[r2SCAN+rVV10] H₂ on Ir(111) precovered with 0.25 ML O in fcc sites, (2×2) cell, coverage 0.98 per nm², reacted: split into 2 × H (on Ir), 1 H-H bond opened: shortest H-Ir bond length between adsorbate and surface = 1.58 Å